Calculated properties

Within r²SCAN, LaN4Os2Sr in Amm2, #38 is found to have a cohesive energy of 5.55 eV/atom. Within r²SCAN, C3MoTiW in R3m, #160 is found to have a cohesive energy of 7.29 eV/atom and a states at Fermi level of 0.112 per eV per atom. Within r2SCAN+rVV10, As3B4O16Sb in P-4, #81 is found to have a cohesive energy of 5.29 eV/atom. IrSb in P63/mmc, #194 was studied in r²SCAN, where its cohesive energy equals 5.06 eV/atom and its states at Fermi level equals 0.449 per eV per atom.